Computed values

When Co3Ru2Cu2 (C2/m) (on the lattice of Co3Ni2Cu2) is calculated with HSE, the net spin moment is 1.04 Bohr magnetons per atom.
When W3VS8 (P-6m2) is calculated with r2SCAN+D3(BJ), the net spin moment is 0.08 Bohr magnetons per atom.
When NiGa2O4 (Imma) is calculated with r²SCAN, the net spin moment is 0.29 Bohr magnetons per atom.
We ran MS0 on MnB4 (Pnnm) and found that its net spin moment is 0.13 Bohr magnetons per atom.
We ran HISS on Co2Au5Si (Pbam) and found that its net spin moment is 0.45 Bohr magnetons per atom.
We ran HISS on Fe3SiO (Cmcm) and found that its net spin moment is 1.90 Bohr magnetons per atom.
When UHg2 (P6/mmm) (ε_biax = +3.6% in the (0001) plane, all other strains zero) is calculated with GGA-PBEsol, the net spin moment is 1.12 Bohr magnetons per atom.
When RuFeP2 (P21/m) (+1% biaxial strain in the (001) plane) is calculated with r²SCAN, the net spin moment is 0.11 Bohr magnetons per atom.
When GaPdMn2N (P4/mmm) (at the lattice parameters of FePdMn2N) is calculated with GGA-PBEsol, the net spin moment is 1.17 Bohr magnetons per atom.
We ran r2SCAN+rVV10 on NiOF3 (C2/m) (-2.4% [010] uniaxial strain, lateral dimensions fixed) (remark: doubtful) and found that its net spin moment is 0.40 Bohr magnetons per atom.
We ran GGA-PBEsol on VNi6Ge6 (P6/mmm) (at the lattice parameters of HfNi6Ge6) and found that its net spin moment is 0.15 Bohr magnetons per atom.
We ran LDA on Mn2MoN (R3m) and found that its net spin moment is 0.21 Bohr magnetons per atom.
When Fe4CoPd2Ni (I4/mmm) (+1.2% equibiaxial strain in (001)) is calculated with HSE, the net spin moment is 1.99 Bohr magnetons per atom.
We ran PBEsol+SOC on CrCo7 (P4/mmm) (-3% biaxial strain in the (001) plane) (remark: doubtful) and found that its net spin moment is 0.88 Bohr magnetons per atom.
We ran r²SCAN on V5Au7 (C2/m) and found that its net spin moment is 0.93 Bohr magnetons per atom.
When NiCo2Al3 (I4/mmm) is calculated with revTPSS, the net spin moment is 0.19 Bohr magnetons per atom.